Computed values

Crystal  Symmetry  System  Functional  Remark  Result
cubic BN (F-43m) doped with Zn on 6.25% of the B sites (5.3×10²¹ cm⁻³)  -  periodic neutral impurities, r2SCAN lattice of the undoped host, spin-orbit coupling neglected  DFT (r2SCAN)  not checked against measurements; its carriers are neither clearly free nor bound; the valence band edge is ill-defined  calculated mean energy of the impurity band in the gap (above the valence band edge) 0.14 eV; calculated bottom of the impurity band in the gap (above the valence band edge) -0.21 eV; calculated top of the impurity band in the gap (above the valence band edge) 0.51 eV; filling of the impurity band in the gap 60 %; share on Zn of the impurity band in the gap 18 %; share on Zn's neighbors of the impurity band in the gap 41 %
cubic indium monophosphide  F-43m, no. 216  N_i defect  r2SCAN+rVV10 with HSE06 band edges  a lower state may be missing  relaxation energy (electron capture at charge +1) 0.33 eV; lower bound on the Huang Rhys factor (electron capture at charge +1) 11.3; classical barrier to nonradiative capture (electron capture at charge +1) 0.26 eV
added In atom in a-Zn2SiO4  -  EF = Eg/2 above the VBM  PBEsol on r2SCAN geometries  not checked against measurements; a learned potential made the glass  most stable charge state 3 e
amorphous In-Zn-O with In:Zn = 1:2  -  O atom (bonded to 1 In and 3 Zn; 3.15 Å from the defect) at an O vacancy holding two H (charge +2; as one H on metal and a hydroxyl; the missing O was bonded to 2 In and 1 Zn; nearest metals Zn at 1.9 Å, In at 2.0 Å, In at 2.0 Å, In at 3.2 Å and Zn at 3.9 Å)  DFT (r2SCAN)  not checked against measurements; a learned potential made the glass; without the cell's charged background, about 0.2 eV higher per unit of positive charge; with the core hole its sign may differ  initial-state O 1s binding-energy shift (relative to its element's mean in the defect-free film) -0.10 eV; initial-state O 1s binding-energy shift (relative to the same atom without the defect) 0.03 eV